Computed values

1. Ir(001) on AlF3(11−20) (rhombohedral trifluoride structure): r²SCAN+rVV10 (remark: this method failed a lab check: a work of adhesion's change between two substrates) interfacial work of separation 0.41 J/m2, work of adhesion (limited to the metal's work of cohesion) 0.41 J/m2, equilibrium wetting angle θeq 152 °
2. F-43m CdS(110) covered by Fm-3m PbSe(100): r²SCAN+rVV10 interfacial work of separation 0.39 J/m2, shortest distance across the interface 2.86 Å, interfacial dipole shift -0.77 eV
3. Ibam SiS2(010) on P-4m2 InGaAs2(112) [zincblende (110)]: r²SCAN+rVV10 interfacial work of separation 0.18 J/m2, shortest distance across the interface 3.40 Å, interfacial dipole shift -0.17 eV
4. Pbam PbZrO3(011) covered by Pnna BiNbO4(010): r²SCAN+rVV10 interfacial work of separation 0.97 J/m2, shortest distance across the interface 2.12 Å, interfacial dipole shift -1.56 eV
5. Cm InGa3N4(010) [wurtzite (11-20)] covered by I-42d CaGeN2(001): r²SCAN+rVV10 interfacial work of separation 3.06 J/m2, shortest distance across the interface 1.89 Å, interfacial dipole shift -1.85 eV
6. Pm-3m KTaO3(110) covered by P-3m1 MgO2H2(0001): r²SCAN+rVV10 interfacial work of separation 0.48 J/m2, shortest distance across the interface 1.70 Å, interfacial dipole shift -1.46 eV
7. Fm-3m Ir(111) covered by P4_2/mnm MoO2(100): r²SCAN+rVV10 interfacial work of separation 2.39 J/m2, shortest distance across the interface 2.04 Å, CPD 0.59 eV
8. R-3m RbDyO2(10-14) covered by Fm-3m Ni(110): r²SCAN+rVV10 (remark: this method failed a lab check: work of separation) interfacial work of separation 1.70 J/m2
9. Pt3Sn(111) on a TiO2-terminated SrTiO3(001) substrate: r²SCAN+rVV10 (remark: this method failed a lab check: a work of adhesion's change between two substrates) interfacial work of separation 1.10 J/m2, work of adhesion (limited to the metal's work of cohesion) 1.10 J/m2, equilibrium wetting angle θeq 111 °
10. Fm-3m NbN(100) covered by P-6m2 WC(10-10): r²SCAN+rVV10 interfacial work of separation 3.74 J/m2, shortest distance across the interface 2.01 Å, CPD 2.47 eV
11. Au(001) on a CdF2(111) substrate: r²SCAN+rVV10 (remark: this method failed a lab check: a work of adhesion's change between two substrates) interfacial work of separation 0.65 J/m2, work of adhesion (limited to the metal's work of cohesion) 0.65 J/m2, equilibrium wetting angle θeq 122 °
12. P63/mcm Ti5Si3(10-10) on C2/c BiVO4(010): r²SCAN+rVV10 (remark: this method failed a lab check: work of separation) interfacial work of separation 3.12 J/m2
13. Al(001) on a LaInO3(001) substrate: r²SCAN+rVV10 (remark: this method failed its lab check) interfacial work of separation 1.82 J/m2, work of adhesion (limited to the metal's work of cohesion) 1.82 J/m2, equilibrium wetting angle θeq 59 °
14. Na(110) on TaC(110) (rock salt structure): r²SCAN+rVV10 interfacial work of separation 1.92 J/m2, work of adhesion (limited to the metal's work of cohesion) 0.53 J/m2, equilibrium wetting angle θeq 0 °, separation between the metal and substrate slabs 2.03 Å
15. Pm-3m YAg(100) covered by I4/mmm Mn2Au(001): r²SCAN+rVV10 interfacial work of separation 3.31 J/m2, shortest distance across the interface 2.84 Å, CPD 1.33 eV
16. F-43m ZnTe(110) covered by I4/mmm Gd2BiO2(103): r²SCAN+rVV10 (remark: this method failed a lab check: work of separation) interfacial work of separation 0.73 J/m2